Crystal  Space group  Case  Functional  Remark  Result
LaRhAs  I41md, no. 109  r2SCAN structure  GGA-PBEsol  -  ballistic conductance per area (across the (001) plane) 0.263 ×10¹⁵ S/m²; ballistic conductance per area (across the (100) plane) 0.334 ×10¹⁵ S/m²; ballistic conductance per area (across the (110) plane) 0.394 ×10¹⁵ S/m²; ballistic conductance per area (across the (101) plane) 0.340 ×10¹⁵ S/m²; ballistic conductance per area (across the (111) plane) 0.391 ×10¹⁵ S/m²
a-Si3N4 with 4.3 NH2/nm² and 4.3 NH/nm²  -  Mo(CO)6 adsorbed on a full inhibitor layer of hexafluoroacetylacetone (enol) (bound by Hhfac + NH2* → C5HO2F6* + NH3; 1.7 per nm²), 1.16 nm² cell, gas at 10 Pa  transition-state theory on HSE06-D3(BJ)//r2SCAN+rVV10  not checked against measurements; one patch of a glass that a learned potential made; the slab has a lower form; with estimated vibrations  log10 of the equilibrium fractional coverage by the intact molecule, ignoring reactions (250 °C) -9.4
non-crystalline In–Ga–Zn oxide with [In]:[Ga]:[Zn] = 10:1:1  -  O atom (bonded to 4 In; 2.92 Å from the defect) (the lower in shift of 2 such) at an O vacancy holding two H (charge +2; as one H on metal and a hydroxyl; the missing O was bonded to 4 In; nearest metals In at 2.1 Å, In at 2.2 Å, In at 2.3 Å, In at 2.3 Å and In at 3.4 Å)  r²SCAN  not checked against measurements; a learned potential made the glass; without the cell's charged background, about 0.2 eV higher per unit of positive charge; with the core hole its sign may differ  initial-state O 1s binding-energy shift (relative to its element's mean in the defect-free film) 0.39 eV; initial-state O 1s binding-energy shift (relative to the same atom without the defect) 0.20 eV
barium–lead neutral-atom pair in isolation  -  lowest electronic state found, relative to the separate atoms  scalar-relativistic r2SCAN  not checked against measurements  interaction energy (0.9 Å apart) 611.6 eV; interaction energy (1 Å apart) 390.4 eV; interaction energy (1.1 Å apart) 254.0 eV